## MnPd (space group P4/mmm)
LDA results
remark: not the ground state
DOS within ~0.4 eV of EF: 0.675 states/eV per atom
spin polarization around the Fermi energy: -43.95 %
largest atomic spin magnetic moment: 3.652 Bohr magnetons
MAE per atom (> 0 for easy axis): 0.005 meV atom⁻¹
Ku: 0.061 MJ/m³
orbital moment of the most magnetic element: 0.022 Bohr magnetons
measured: MnPd (CuAuI type, P4/mmm): ordered moment 4.4 μB (for Mn, 298 K, neutron diffraction)

## tetragonal palladium sulfide, copper substituting for palladium (site 2 of 3), site fraction 1/16
HSE06 results
calculated occupied-unoccupied gap: 0.000 eV

## Y4ON (space group F222)
r2SCAN results
average volume per atom: 20.5 Å^3/atom

## IrGe (space group Pnma), (110) surface, 9.0 Å film
r2SCAN results
DOS within ~0.2 eV of EF: 0.452 states/eV per atom

## Fe2Te (iron telluride) (space group P-3m1), ruthenium substituting for iron (10-fold site), site fraction 1/16
r2SCAN+D3(BJ) results
DOS within ~0.4 eV of EF: 0.585 states/eV per atom
spin polarization around the Fermi energy: -23.09 %
total magnetic moment per cell: 43.39 Bohr magnetons
largest atomic spin magnetic moment: 2.956 Bohr magnetons

## SmMnSi (samarium manganese silicide) (space group P4/nmm)
PBEsol results
DOS within ~0.2 eV of EF: 3.452 states/eV per atom
spin polarization around the Fermi energy: 69.51 %
largest atomic spin magnetic moment: 5.596 Bohr magnetons

## Sr3Ca3Sn2Si (strontium calcium tin silicide) (space group P-62c)
PET-MAD-S 1.6 (machine-learned potential) results
E_f: -0.68 eV per atom

## CsClF6 (space group R-3), (11-20) surface plane, 7.9 Å thick film
r2SCAN+SOC results
remark: doubtful: it includes the strain energy of another functional's geometry
surface energy per unit area: 0.08 J m-2

## UGa3 intermetallic (space group Pm-3m), neutral uranium vacancy, uranium-rich, 32 atoms/cell
PBEsol results
ΔEf: 2.34 eV

## Zn5CdSe4Te2 (space group Cm), gallium substituting for zinc (site 5 of 5), site fraction 1/15
HSE06 results
calculated max. energy gap near EF: 1.271 eV
calculated occupied-unoccupied gap: 0.000 eV

## WTi3Ge4Si4 (space group P2), tantalum substituting for titanium (next to 6 Ge, 4 Si, 2 Ti and 2 W), site fraction 1/6
PBEsol results
energy of substitution: 0.75 eV

## chalcopyrite AGSe, cobalt substituting for silver, site fraction 1/8
DD-RSH-CAM results
remark: doubtful: the moment doesn't fit the electron count, so bands are partly filled on this k-mesh
calculated max. energy gap near EF: 1.456 eV
calculated occupied-unoccupied gap: 0.000 eV
total magnetic moment per cell: 2.5 Bohr magnetons
largest atomic spin magnetic moment: 2.702 Bohr magnetons
measured: undoped AgGaSe2 (I-42d): band gap 1.83 eV (direct)

## rock-salt scandium monoselenide (space group Fm-3m), (110) surface plane, 9.5 Å thick film
HISS results
DOS within ~0.2 eV of EF: 0.457 states/eV per atom

## MgZn6Ga2 (space group Immm), (010) surface, 7.4 Å film
PBEsol results
work function Φ: 4.31 eV

## Ba2TaS2Se2 (space group I4/mmm)
PBEsol results
DOS within ~0.4 eV of EF: 0.371 states/eV per atom

## AlZr3C2 MAX phase, molybdenum substituting for aluminum, site fraction 1/6
PBEsol+DMFT results
long-time d-shell moment in the paramagnet (maximum over sites): 0.269 Bohr magnetons
largest instantaneous d-electron local moment: 1.846 Bohr magnetons

## HfCu2Al intermetallic (space group P6_3/mmc), germanium substituting for aluminum, site fraction 1/8
optB88-vdW results
remark: doubtful: it includes the strain energy of another functional's geometry
energy of substitution: 0.47 eV

## In3Ga3Al2P8 (space group Pm), Hg substituting for Ga (site 1 of 3), 1 in 6
HSE06 results
calculated max. energy gap near EF: 1.508 eV
calculated occupied-unoccupied gap: 0.000 eV

## Fe5CoNi4 intermetallic (space group P4/mmm), (110) surface plane, 3.5 Å thick film
r2SCAN results
mean nearest-neighbour (NN) spacing: 2.420 Å
distance between the top and bottom atomic planes of the slab: 2.031 Å
shortest interatomic distance: 2.362 Å

## Sc2Ta5VRu8 intermetallic (space group I4/mmm)
HSE06 results
calculated band gap Eg: 0.00 eV

## AuCu4Ag2In2 intermetallic (space group C2/m)
PET-OMat-S (machine-learned potential) results
remark: doubtful: the cell and its end members may not have kept one structure
energy of mixing ΔE_mix (reference states: AuAg6In2 and AuCu6In2, both in space group C2/m): 38.19 meV atom⁻¹

## ZrRh2Cu intermetallic (space group Fm-3m), neutral zirconium antisite on the copper site, supercell of 32 atoms
HSE06 results
DOS within ~0.4 eV of EF: 0.295 states/eV per atom

## copper germanium telluride (Cu2GeTe3), slab model of the (010) surface, slab thickness of about 13 Å
r2SCAN results
DOS within ~0.2 eV of EF: 0.148 states/eV per atom

## MnNiSe3 (manganese nickel selenide) (space group R-3), (0001) surface plane, 10.5 Å thick film
PBEsol results
work function Φ: 5.11 eV